Simulation summary

r2SCAN + T-matrix and Boltzmann transport gives Al on Ga's site in ZnInGaO4 in R3m (ordered model, neutral, 1e20 defects/cm³, 300 K, relaxation-time approximation) (remark: this method missed its lab check; the real, disordered material conducts heat much less well) a phonon mean-free-path threshold below which 50% of heat conduction occurs of 160 nm.